First-principles data

[LAK] RuBiFe2O6 (space group R3), pressurized to 3 GPa: magnetization M = 0.10 μ_B/atom
[DFT (PBEsol)] MgSnBi2 (space group R3m): calculated bandgap energy = 0.00 eV
[DFT (PBE)] beta-SrSi2, uniaxial strain ε = -1.2% along [001]: near-Fermi-level density of states (DOS, window half-width ≈ 0.2 eV) = 0.308 states/eV per atom, E(ε) − E(0) = 1.397 meV/atom, stress along the uniaxial loading direction (positive for tension) = -1.630 GPa
[rVV10] hexagonal Na3Bi (space group P63/mmc) (remark: doubtful: it includes the strain energy of another functional's geometry): E_f = -0.40 eV per atom; vs experimental value: formation enthalpy -191 kJ/mol